Task: estimate the HSE result for SnNa2GeF4Br2 (Pm) (remark: doubtful: the cell and its end members may not have kept one structure).
Answer: formation energy referenced to the P21/m phases of NaSnF2Br and NaGeF2Br 1.787 meV atom⁻¹